Computed values

CaHf4Zn5 (P4/mmm) | PET-OMAD-S (machine-learned potential) | shear modulus (Hill average): 38.47 GPa | Young's modulus (Hill average): 101.4 GPa | elastic constant C11: 112.3 GPa | elastic constant C12: 82.36 GPa | elastic constant C13: 80.78 GPa | elastic constant C33: 122.6 GPa
FrCs3H4O4 (P1) | DFT-HSE06 | shear modulus (Hill average): 5.94 GPa | Young's modulus (Hill average): 15.28 GPa | energy of mixing from FrHO and CsHO in the Cmc21 structure: 0.885 meV/atom | Poisson's ratio (Hill average): 0.285 | longitudinal speed of sound in a polycrystal: 2.025 km/s | transverse speed of sound in a polycrystal: 1.110 km/s
Rh4Ni (I4/m) | SevenNet-l3i5 (machine-learned potential) | shear modulus (Hill average): 95.57 GPa | Young's modulus (Hill average): 255.5 GPa | elastic constant C11: 358.7 GPa | elastic constant C12: 196.6 GPa | elastic constant C13: 225.7 GPa | elastic constant C33: 335.4 GPa
ordered Cd0.5Hg0.5Se0.25Te0.75 (Pm) | PET-OMat-S (machine-learned potential) | shear modulus (Hill average): 13.06 GPa | Young's modulus (Hill average): 34.91 GPa | Poisson's ratio (Hill average): 0.337
Sb2SSe2 (C2/m) | rVV10 | shear modulus (Hill average): 23.30 GPa | Young's modulus (Hill average): 58.50 GPa | Poisson's ratio (Hill average): 0.256
BaMgAuAg (R3m) | PET-MAD-S 1.6 (machine-learned potential) | shear modulus (Hill average): 18.91 GPa | Young's modulus (Hill average): 49.23 GPa | elastic constant C11: 75.80 GPa | elastic constant C12: 33.42 GPa | elastic constant C13: 24.68 GPa | elastic constant C33: 60.14 GPa
ordered ZnS0.4Se0.2Te0.4 (Cm) | PET-MAD-S 1.6 (machine-learned potential) | shear modulus (Hill average): 29.16 GPa | Young's modulus (Hill average): 75.03 GPa | Poisson's ratio (Hill average): 0.286 | longitudinal speed of sound in a polycrystal: 4.361 km/s | transverse speed of sound in a polycrystal: 2.386 km/s | elastic Debye temperature: 276.5 K
Ti3TaRu4 (P4/mmm) | PET-MAD-S 1.6 (machine-learned potential) | shear modulus (Hill average): 91.96 GPa | Young's modulus (Hill average): 231.4 GPa | elastic constant C11: 312.8 GPa | elastic constant C12: 73.40 GPa | elastic constant C13: 89.10 GPa | elastic constant C33: 306.7 GPa
MoCoSi (Pnma) | PET-OMat-S (machine-learned potential) | shear modulus (Hill average): 114.4 GPa | Young's modulus (Hill average): 294.6 GPa | highest zone-centre vibration of the computed cell: 427.9 cm⁻¹ | Poisson's ratio (Hill average): 0.288 | longitudinal speed of sound in a polycrystal: 6.917 km/s | transverse speed of sound in a polycrystal: 3.773 km/s
zinc metastannate (R-3c) | MACE-MPA-0 (machine-learned potential) | shear modulus (Hill average): 78.69 GPa | Young's modulus (Hill average): 204.0 GPa | elastic constant C11: 315.6 GPa | elastic constant C12: 148.1 GPa | elastic constant C13: 105.8 GPa | elastic constant C33: 204.0 GPa
Fe4Co3PtNi2 (P4mm) | MACE-MPA-0 (machine-learned potential) | shear modulus (Hill average): 67.06 GPa | Young's modulus (Hill average): 180.1 GPa | elastic constant C11: 223.1 GPa | elastic constant C12: 168.4 GPa | elastic constant C13: 178.1 GPa | elastic constant C33: 226.6 GPa
WCoRh7 (Fmm2) | MACE-MPA-0 (machine-learned potential) | shear modulus (Hill average): 143.0 GPa | Young's modulus (Hill average): 364.4 GPa | highest zone-centre vibration of the computed cell: 223.7 cm⁻¹ | Poisson's ratio (Hill average): 0.274 | longitudinal speed of sound in a polycrystal: 6.034 km/s | transverse speed of sound in a polycrystal: 3.366 km/s
Cd3ZnHgSeTe4 (Pm) | PET-MAD-S 1.6 (machine-learned potential) | shear modulus (Hill average): 15.03 GPa | Young's modulus (Hill average): 40.24 GPa | highest zone-centre vibration of the computed cell: 184.7 cm⁻¹ | energy of mixing from Cd3Hg2SeTe4 and Cd3Zn2SeTe4 in the R3m structure: -2.078 meV/atom | Poisson's ratio (Hill average): 0.338 | longitudinal speed of sound in a polycrystal: 3.179 km/s
TiNi6Ge6 (P6/mmm) | MACE-MPA-0 (machine-learned potential) | shear modulus (Hill average): 74.86 GPa | Young's modulus (Hill average): 194.2 GPa | elastic constant C11: 241.3 GPa | elastic constant C12: 105.9 GPa | elastic constant C13: 100.7 GPa | elastic constant C33: 353.6 GPa
La2PdGa (P4/mmm) | PET-OMat-S (machine-learned potential) | shear modulus (Hill average): 19.92 GPa | Young's modulus (Hill average): 53.59 GPa | elastic constant C11: 87.82 GPa | elastic constant C12: 48.75 GPa | elastic constant C13: 42.86 GPa | elastic constant C33: 77.18 GPa
Co3TlInO8 (Cm) | PET-OMat-S (machine-learned potential) | shear modulus (Hill average): 57.44 GPa | Young's modulus (Hill average): 152.8 GPa | highest zone-centre vibration of the computed cell: 618.2 cm⁻¹ | energy of mixing from Co3In2O8 and Co3Tl2O8 in the C2/m structure: 4.649 meV/atom | Poisson's ratio (Hill average): 0.330 | longitudinal speed of sound in a polycrystal: 5.601 km/s
Y5Sc3As8 (R-3m) | DFT-r2SCAN | shear modulus (Hill average): 57.36 GPa | Young's modulus (Hill average): 140.2 GPa | elastic constant C11: 156.9 GPa | elastic constant C12: 42.48 GPa | elastic constant C13: 53.52 GPa | elastic constant C33: 145.5 GPa
Sr6Pt2Au (P-31m) | PET-MAD-S 1.6 (machine-learned potential) | shear modulus (Hill average): 12.51 GPa | Young's modulus (Hill average): 32.55 GPa | elastic constant C11: 43.84 GPa | elastic constant C12: 19.86 GPa | elastic constant C13: 19.45 GPa | elastic constant C33: 40.68 GPa
ordered Bi2S0.5TeSe1.5 (Cm) | PET-MAD-S 1.6+D3(BJ) (machine-learned potential) | shear modulus (Hill average): 18.02 GPa | Young's modulus (Hill average): 45.97 GPa | highest zone-centre vibration of the computed cell: 226.1 cm⁻¹ | energy of mixing from Bi4STe5 and Bi4SSe5 in the Cm structure: 9.574 meV/atom | Poisson's ratio (Hill average): 0.275
YCo2Zn (R3m) | SevenNet-l3i5 (machine-learned potential) | shear modulus (Hill average): 32.30 GPa | Young's modulus (Hill average): 88.11 GPa | elastic constant C11: 180.8 GPa | elastic constant C12: 114.3 GPa | elastic constant C13: 62.67 GPa | elastic constant C33: 149.8 GPa
Co4Al13 (Pnnm) | MACE-MPA-0 (machine-learned potential) | shear modulus (Hill average): 63.85 GPa | Young's modulus (Hill average): 164.9 GPa | Poisson's ratio (Hill average): 0.291
ordered LiBa0.5Sr0.25Ca0.25P (C2/m) | DFT-PBEsol | shear modulus (Hill average): 33.33 GPa | Young's modulus (Hill average): 80.48 GPa | energy of mixing from Li2BaCaP2 and Li2BaSrP2 in the P-3m1 structure: 7.625 meV/atom | Poisson's ratio (Hill average): 0.207 | longitudinal speed of sound in a polycrystal: 5.115 km/s | transverse speed of sound in a polycrystal: 3.109 km/s
YRuIrSi2 (I-4m2) | MACE-MPA-0 (machine-learned potential) | shear modulus (Hill average): 79.88 GPa | Young's modulus (Hill average): 205.2 GPa | elastic constant C11: 265.3 GPa | elastic constant C12: 118.3 GPa | elastic constant C13: 97.70 GPa | elastic constant C33: 272.8 GPa
MgAlSbTe (Cm) | PET-OMat-S+D3(BJ) (machine-learned potential) | shear modulus (Hill average): 18.08 GPa | Young's modulus (Hill average): 47.75 GPa | Poisson's ratio (Hill average): 0.321 | longitudinal speed of sound in a polycrystal: 4.121 km/s | transverse speed of sound in a polycrystal: 2.117 km/s | elastic Debye temperature: 224.8 K
YZr2N3 (P-3m1) | PET-MAD-S 1.6 (machine-learned potential) | shear modulus (Hill average): 142.3 GPa | Young's modulus (Hill average): 343.6 GPa | elastic constant C11: 375.0 GPa | elastic constant C12: 101.8 GPa | elastic constant C13: 109.8 GPa | elastic constant C33: 368.7 GPa
MgTl2SiTe2Se2 (C2) | PET-OMat-S (machine-learned potential) | shear modulus (Hill average): 8.44 GPa | Young's modulus (Hill average): 21.13 GPa | highest zone-centre vibration of the computed cell: 387.9 cm⁻¹ | energy of mixing from MgTl2SiTe4 and MgTl2SiSe4 in the I-42m structure: 2.794 meV/atom | Poisson's ratio (Hill average): 0.253 | longitudinal speed of sound in a polycrystal: 2.093 km/s
In2Ga3Al2N7 (Cm) | MACE-MPA-0 (machine-learned potential) | shear modulus (Hill average): 81.27 GPa | Young's modulus (Hill average): 206.9 GPa | Poisson's ratio (Hill average): 0.273 | Vickers hardness (empirical estimate): 12.27 GPa
Tb3Y2Ru2O12 (C2/m) | SevenNet-l3i5 (machine-learned potential) | shear modulus (Hill average): 60.55 GPa | Young's modulus (Hill average): 161.1 GPa | highest zone-centre vibration of the computed cell: 738.8 cm⁻¹ | Poisson's ratio (Hill average): 0.331 | longitudinal speed of sound in a polycrystal: 5.916 km/s | transverse speed of sound in a polycrystal: 2.977 km/s
HfFeRhAl (F-43m) | SevenNet-l3i5 (machine-learned potential) | shear modulus (Hill average): 55.26 GPa | Young's modulus (Hill average): 152.3 GPa | elastic constant C11: 260.2 GPa | elastic constant C12: 182.3 GPa | elastic constant C44: 69.86 GPa | Poisson's ratio (Hill average): 0.378
CuAg3Cd2Sn2Se8 (C2) | PET-OMat-S (machine-learned potential) | shear modulus (Hill average): 15.15 GPa | Young's modulus (Hill average): 40.92 GPa | highest zone-centre vibration of the computed cell: 216.4 cm⁻¹ | energy of mixing from Cu2CdSnSe4 and Ag2CdSnSe4 in the I-42m structure: 3.038 meV/atom | Poisson's ratio (Hill average): 0.350 | longitudinal speed of sound in a polycrystal: 3.459 km/s
YNbN2 (P63/mmc) | PET-OMat-S (machine-learned potential) | shear modulus (Hill average): 152.4 GPa | Young's modulus (Hill average): 369.9 GPa | elastic constant C11: 408.0 GPa | elastic constant C12: 112.9 GPa | elastic constant C13: 117.4 GPa | elastic constant C33: 426.8 GPa
ordered MgZr0.5Ti0.5O3 (R3) | SevenNet-0+D3(BJ) (machine-learned potential) | shear modulus (Hill average): 75.81 GPa | Young's modulus (Hill average): 197.2 GPa | highest zone-centre vibration of the computed cell: 732.9 cm⁻¹ | energy of mixing from MgTiO3 and MgZrO3 in the R3c structure: 13.34 meV/atom | Poisson's ratio (Hill average): 0.301 | longitudinal speed of sound in a polycrystal: 7.873 km/s